First-principles data

InGaZnO<sub>4</sub> quenched into the amorphous state at 3 K ps⁻¹, O atom (bonded to 3 In and 1 Ga; 2.94 Å from the defect) at an O vacancy holding one H (charge +1; as H on metal; the missing O was bonded to 2 In and 1 Zn; nearest metals Zn at 1.8 Å, In at 2.1 Å, In at 2.1 Å, Ga at 3.3 Å and Zn at 3.5 Å)
functional: r2SCAN
remark: such values missed their lab check; a learned potential made the glass
oxygen-17 quadrupolar coupling C_Q: -2.19 MHz
electric field gradient asymmetry parameter: 0.88